Simulation summary

HSE06 ΔSCF on r²SCAN geometries gives a Zn atom (with a share of the trapped electrons; neighbours O at 1.93, 2.00 and 2.05 Å; nearest metal Zn at 2.53 Å; 3.89 Å from the defect) at interstitial H (charge -1; as a hydroxyl; nearest metals Ga at 2.5 Å, In at 2.7 Å, In at 3.0 Å, Ga at 3.1 Å and Zn at 3.1 Å) in amorphous In-Ga-Zn oxide (In:Ga:Zn = 1:2:1) (remark: not checked against measurements; a learned potential made the glass; it may ionize in a larger cell; metals trap two of the electrons, and in HSE06 such forms are almost never as stable as charge +1; without the cell's charged background, about 0.2 eV higher per unit of positive charge) a core-level Zn 2p binding-energy shift (relative to its element's mean in the defect-free film) of -0.70 eV.
LAK ΔSCF on r²SCAN geometries gives a Zn atom (with a share of the trapped electrons; neighbours O at 1.88 and 1.99 Å; nearest metal Zn at 2.40 Å; 1.77 Å from the defect) at an O vacancy holding one H (charge -1; as H on metal; the missing O was bonded to 1 Ga and 3 Zn; nearest metals Zn at 1.8 Å, Zn at 1.9 Å, Zn at 1.9 Å, Ga at 2.3 Å and Zn at 3.2 Å) in amorphous Ga-Zn-O with Ga:Zn = 1:2 (remark: not checked against measurements; a learned potential made the glass; metals trap two of the electrons, and in HSE06 such forms are almost never as stable as charge +1; without the cell's charged background, about 0.2 eV higher per unit of positive charge) a core-level Zn 2p binding-energy shift (relative to its element's mean in the defect-free film) of -0.07 eV.
HSE06 ΔSCF on r²SCAN geometries predicts that a Zn atom (neighbours O at 1.89, 1.96, 1.98 and 2.05 Å; nearest metal Ga at 2.98 Å; 2.34 Å from the defect) at interstitial H (charge +1; as a hydroxyl; nearest metals Zn at 2.3 Å, Ga at 2.4 Å, Zn at 2.5 Å, Ga at 2.7 Å and Ga at 3.2 Å) in amorphous Ga-Zn-O with Ga:Zn = 2:1 (remark: not checked against measurements; a learned potential made the glass; includes a lasting rearrangement of the glass; without the cell's charged background, about 0.2 eV higher per unit of positive charge) has a core-level Zn 2p binding-energy shift (relative to its element's mean in the defect-free film) of 0.21 eV.
LAK ΔSCF on r²SCAN geometries gives a Zn atom (neighbours O at 1.89, 1.95, 1.98 and 2.30 Å; nearest metal Ga at 3.00 Å) in amorphous In-Ga-Zn-O (In:Ga:Zn = 2:3:1) (defect-free, quenched sample 5) (remark: not checked against measurements; a learned potential made the glass) a core-level Zn 2p binding-energy shift (relative to its element's mean in the defect-free film) of -0.09 eV.
HSE06 ΔSCF on r²SCAN geometries predicts that a Zn atom (neighbours O at 1.93, 1.94 and 2.18 Å; H at 1.61 Å; nearest metal Ga at 2.93 Å; 1.61 Å from the defect) at two interstitial H from a split H2 (charge 0; as one H on metal and a hydroxyl; the metals nearest to either H are Zn at 1.6 Å, Zn at 2.5 Å, In at 2.6 Å, In at 2.6 Å and In at 2.8 Å) in amorphous In-Ga-Zn-O (In:Ga:Zn = 1:1:2) (remark: not checked against measurements; a learned potential made the glass) has a core-level Zn 2p binding-energy shift (relative to its element's mean in the defect-free film) of -0.22 eV.
r²SCAN ΔSCF predicts that a Zn atom (neighbours O at 1.89, 2.00, 2.01 and 2.14 Å; nearest metal Ga at 2.97 Å; 2.6 Å from the defect) at interstitial H (charge +1; as a hydroxyl; nearest metals Zn at 2.6 Å, Zn at 2.6 Å, Zn at 2.7 Å, Zn at 3.1 Å and Ga at 3.4 Å) in amorphous Ga-Zn-O with Ga:Zn = 1:5 (remark: not checked against measurements; a learned potential made the glass; includes a lasting rearrangement of the glass; without the cell's charged background, about 0.2 eV higher per unit of positive charge) has a core-level Zn 2p binding-energy shift (relative to its element's mean in the defect-free film) of 0.34 eV.
LAK ΔSCF on r²SCAN geometries gives the nearest metal to an H on metal at an O vacancy holding two H (charge +2) in amorphous In-Zn-O with In:Zn = 1:3 (remark: not checked against measurements; a learned potential made the glass; without the cell's charged background, about 0.2 eV higher per unit of positive charge) a core-level Zn 2p binding-energy shift (relative to its element's mean in the defect-free film, mean over 5 sites where that is Zn) of 0.52 eV, a core-level Zn 2p binding-energy shift (relative to its element's mean in the defect-free film, lowest of 5 sites where that is Zn) of 0.23 eV and a core-level Zn 2p binding-energy shift (relative to its element's mean in the defect-free film, highest of 5 sites where that is Zn) of 0.91 eV.
LAK ΔSCF on r²SCAN geometries gives a Zn atom (neighbours O at 2.11, 2.11, 2.16 and 2.37 Å; H at 1.59 Å; nearest metal Zn at 2.75 Å; 1.59 Å from the defect) at interstitial H (charge -1; as H on metal; nearest metals Zn at 1.6 Å, Zn at 2.2 Å, Zn at 2.7 Å, In at 2.8 Å and Zn at 3.0 Å) in amorphous In-Zn oxide (In:Zn = 2:1) (remark: not checked against measurements; a learned potential made the glass; usually not the lowest form at this charge; includes a lasting rearrangement of the glass; without the cell's charged background, about 0.2 eV higher per unit of positive charge) a core-level Zn 2p binding-energy shift (relative to its element's mean in the defect-free film) of 0.50 eV.